First-principles data

near-interface oxygen vacancy in a-La<sub>2</sub>O<sub>3</sub>/a-SiO<sub>2</sub>, 1.2 Å into the amorphous SiO2 from interface 1, total charge 0, reaction: Si-Si + H2 → Si-H + H-Si
functional: RPBE
remark: one path at one site in one model; may include a change elsewhere in the stack; not checked against measurements
activation energy of the forward reaction: 2.22 eV
reverse activation energy: 2.20 eV
ΔE<sub>rxn</sub>: 0.03 eV

monoclinic hafnium dioxide in P2<sub>1</sub>/c, Lu<sub>Hf</sub>–Sn<sub>Hf</sub> pair, charge +1, spin 1, about C1 symmetry, nucleus: Sn with 6 O at 2.00 to 2.14 Å, part of the defect, 4.49 Å from the atom with the most spin
functional: PBEsol on HSE06 geometries
remark: the isotropic part lacks core polarization
a<sub>iso</sub>(¹¹⁹Sn): 47.9 MHz
A<sub>dip</sub>(¹¹⁹Sn) (A∥ = A<sub>iso</sub> + 2A_dip): 1.53 MHz

A-type lanthanum(III) oxide, Al<sub>La</sub>–Ge<sub>La</sub> pair, charge -1, C1 but nearly Cs symmetry, local vibrational mode: the highest of 4, mainly a stretch of O-Al
functional: HSE06 at r²SCAN's lattice
remark: its lab check passed, but had no case like this
harmonic frequency ω: 716 cm^-1

a-InGaZnO (In:Ga:Zn = 2:1:3), O atom (of a hydroxyl; neighbours Ga at 1.87 Å (which has 4 O), In at 2.17 Å (5 O); H at 0.996 Å; 1.0 Å from the defect) at an O vacancy holding two H (charge +2; as one H on metal and a hydroxyl; the missing O was bonded to 1 Ga and 3 Zn; nearest metals Zn at 1.9 Å, Zn at 2.0 Å, Zn at 2.3 Å, Ga at 3.1 Å and Zn at 3.4 Å)
functional: LAK ΔSCF on r²SCAN geometries
remark: a learned potential made the glass; without the cell's charged background, about 0.2 eV higher per unit of positive charge
O 1s XPS binding energy shift vs. the mean over O atoms in the defect-free film: 1.90 eV

amorphous In-Ga-Zn oxide (In:Ga:Zn = 1:1:2), O atom (neighbours Ga at 1.84 Å (which has 4 O), Zn at 1.91 Å (4 O), Zn at 1.93 Å (4 O)), defect-free, quenched sample 5, 1 eV broadening, energy scale calibrated to ZnO's measured peak
functional: LAK with a full core hole on r²SCAN geometries
remark: not checked against measurements; a learned potential made the glass
oxygen K-shell absorption cross-section σ at the spectrum's only peak: 1.00 Mb

an N dangling bond (backed by two Si and one Ga) near the interface of Si3N4 on the polar faces of Al0.25Ga0.75N, 1.5 Å into the amorphous Si3N4 from interface 1, the metal face, (0001), of Al0.25Ga0.75N against Si3N4, total charge 0, reaction: N-H → bare N + H on a nearby anion
functional: HISS + transition-state theory with a kT/h prefactor
remark: one path at one site in one model; not checked against measurements
log10(k<sub>f</sub>/s⁻¹) with zero-point energy correction at 125 °C: 8.8
log10(k<sub>f</sub>/s⁻¹) with zero-point energy correction at 400 °C: 10.7
log10 k<sub>r</sub> (s⁻¹, ZPE-corrected, T = 125 °C): 10.0
log10 k<sub>r</sub> (s⁻¹, ZPE-corrected, T = 400 °C): 11.4

CoH(PF<sub>3</sub>)<sub>4</sub> adsorbed on (100)-oriented, Co/Si-terminated CoSi after prior adsorption of 6.4 Cl atoms per nm², cell cross-section 1.56 nm^2
functional: rev-vdW-DF2
net QTAIM charge on the adsorbate: -0.06 e
change in surface work function after adsorption: 0.04 eV
highest harmonic vibrational frequency of the adsorbate: 1968 cm^-1

cubic yttrium(III) oxide in Ia-3, Ca<sub>Y</sub>–F<sub>O</sub> pair, most stable configuration of each charge state
functional: HSE06
remark: not checked against measurements
(1+/0) CTL above the VBM: 0.36 eV
pressure derivative of the (+1/0) level position above the valence-band maximum: -10 meV/GPa
pressure derivative of the (+1/0) level depth below the conduction-band minimum: 39 meV/GPa